SevenNet-l3i5 (machine-learned potential) gives neutral V_F (site 4 of 4) in beta-aluminum trifluoride (F-rich environment, 24 atoms per supercell) a formation energy of 6.8 eV. WC predicts that neutral V_Ba (4-fold site) in Ba₂Ta₂O₇ in Imma, #74 (pure-element reservoirs, 44-atom supercell) (remark: doubtful: it includes the strain energy of another functional's geometry) has a formation energy of 8.7 eV. SevenNet-l3i5 (machine-learned potential) gives neutral V_N (site 7 of 8) in SiGe₅N₈ in Pm, #6 (pure-element reservoirs, 28-atom supercell) a formation energy of 2.5 eV. PET-OMat-S (machine-learned potential) predicts that neutral Nbᵢ in TaNb₃C₄ in P6̄m2, #187 (pure-element reservoirs, 32-atom supercell) has a formation energy of 3.5 eV. DFT-PBE predicts that neutral V_Co (6-fold site) in cubic tricobalt tetraoxide (Co-rich environment, 28 atoms per supercell) (remark: doubtful) has a formation energy of 2.3 eV. DFT-PBE predicts that neutral Re_Li in a sheet of Li₂ReCl₆ (pure-element reservoirs, 36-atom supercell) has a formation energy of 5.7 eV. rSCAN predicts that neutral V_Si in willemite-II silicon nitride in I4̄3d, #220 (N-rich environment, 28 atoms per supercell) (remark: doubtful: it includes the strain energy of another functional's geometry) has a formation energy of 7.9 eV. PET-OMat-S (machine-learned potential) predicts that neutral Ga_In (next to 2 As and 2 P) in In₂Ga₄P₅As in Pm, #6 (pure-element reservoirs, 24-atom supercell) has a formation energy of -0.4 eV. PET-OMAD-S (machine-learned potential) predicts that neutral Siᵢ in Ge₃Si in R3m, #160 (Ge-rich environment, 28 atoms per supercell) has a formation energy of 3.0 eV. DFT (r2SCAN) gives neutral Oᵢ in HfTiSe₄ in P3̄m1, #164 (pure-element reservoirs, 24-atom supercell) (remark: doubtful: it includes the strain energy of another functional's geometry) a formation energy of -0.8 eV. BLYP predicts that neutral Cuᵢ in CaMgZn₄As₄ in P1̄, #2 (pure-element reservoirs, 30-atom supercell) (remark: doubtful: it includes the strain energy of another functional's geometry) has a formation energy of 2.1 eV. LAK gives neutral Sn_Ge (site 2 of 5) in SnGe₅ in P3m1, #156 (Ge-rich environment, 24 atoms per supercell) (remark: doubtful: it includes the strain energy of another functional's geometry) a formation energy of 0.1 eV. DFT-PBE predicts that neutral Oᵢ in SiGe₃N₄O₂ in P1, #1 (pure-element reservoirs, 30-atom supercell) (remark: doubtful: it includes the strain energy of another functional's geometry) has a formation energy of 1.2 eV. DFT-PBE predicts that neutral V_Y (site 3 of 3) in Y₃Sc₄InN₈ in Pm, #6 (pure-element reservoirs, 32-atom supercell) has a formation energy of 8.6 eV. DFT (r2SCAN) predicts that neutral Sbᵢ in Zr₃Ni₃Sb₄ in I4̄3d, #220 (pure-element reservoirs, 40-atom supercell) has a formation energy of 4.8 eV. SevenNet-0 (machine-learned potential) predicts that neutral Hᵢ in face-centered cubic palladium (pure-element reservoirs, 27-atom supercell) has a formation energy of -0.3 eV. DFT-PBEsol predicts that neutral V_Li (site 1 of 2) in Li₂TaNbO₆ in R3, #146 (pure-element reservoirs, 40-atom supercell) has a formation energy of 5.2 eV. SevenNet-l3i5 (machine-learned potential) gives neutral Snᵢ in MgSnO₂ in Pm, #6 (pure-element reservoirs, 24-atom supercell) (remark: doubtful: it includes the strain energy of another functional's geometry) a formation energy of 1.5 eV. PET-OMat-S+D3(BJ) (machine-learned potential) predicts that neutral V_Zn (site 2 of 2) in Zn₃SiGe₂N₆ in C2/m, #12 (pure-element reservoirs, 36-atom supercell) has a formation energy of 1.9 eV. PET-OMat-S (machine-learned potential) predicts that neutral V_As (next to 3 Al and 1 In) in InGaAlAs₃ in P3m1, #156 (pure-element reservoirs, 24-atom supercell) has a formation energy of 3.1 eV. DFT (LDA) gives neutral Nᵢ in Si₄N₄SeO in Cm, #8 (pure-element reservoirs, 30-atom supercell) (remark: doubtful: it includes the strain energy of another functional's geometry) a formation energy of 3.8 eV. PET-OMAD-S (machine-learned potential) gives neutral V_S in SnOS in P2₁3, #198 (pure-element reservoirs, 24-atom supercell) a formation energy of 0.9 eV. SevenNet-0 (machine-learned potential) predicts that neutral V_N (site 1 of 6) in InGa₃Al₂N₆ in P3m1, #156 (pure-element reservoirs, 36-atom supercell) has a formation energy of 3.9 eV. DFT-PBE gives neutral V_P (site 4 of 4) in In₂GaP₂Sb in P3m1, #156 (pure-element reservoirs, 36-atom supercell) (remark: doubtful: it includes the strain energy of another functional's geometry) a formation energy of 2.1 eV. DFT-PBE predicts that neutral In_Al in CdInAlO₄ in R3m, #160 (pure-element reservoirs, 28-atom supercell) (remark: doubtful: it includes the strain energy of another functional's geometry) has a formation energy of 4.2 eV. DFT-PBE predicts that neutral Zr_Hf in a sheet of Hf₂ZrS₄Te₂ (pure-element reservoirs, 36-atom supercell) (remark: doubtful: it includes the strain energy of another functional's geometry) has a formation energy of -0.1 eV. PET-OMat-S (machine-learned potential) gives neutral V_Ag in Zr₂Ag in I4/mmm, #139 (Ag-rich environment, 27 atoms per supercell) a formation energy of 1.4 eV. PET-MAD-S 1.6 (machine-learned potential) gives neutral Si_Ge in GeSi₇ in R3, #146 (Si-rich environment, 32 atoms per supercell) a formation energy of 1.6 eV. rSCAN predicts that neutral V_As in Ga₂AlP₂As in P3m1, #156 (pure-element reservoirs, 24-atom supercell) (remark: doubtful: it includes the strain energy of another functional's geometry) has a formation energy of 3.4 eV. DFT (LDA) predicts that a neutral Mo vacancy in 2H-MoS2 in P63/mmc (24-atom cell, S-rich) (remark: doubtful: it includes the strain energy of another functional's geometry) has a formation energy of 3.8 eV. PET-OMat-S+D3(BJ) (machine-learned potential) predicts that a neutral Ge vacancy (site 3 of 3) in Ge3Si3N8 in Pm (28-atom cell, from the pure elements) has a formation energy of 9.0 eV. WC gives neutral Ru_Pt in Ru₃Pt in Imm2, #44 (Ru-rich environment, 36 atoms per supercell) (remark: doubtful: it includes the strain energy of another functional's geometry) a formation energy of -0.2 eV.